## AuCuNi6Hf8 (Cm)
HSE06 hybrid DFT results
remark: doubtful: it includes the strain energy of another functional's geometry
enthalpy of mixing ΔH_mix from the Pm end members Hf4Ni3Au and Hf4Ni3Cu: 0.250 meV/atom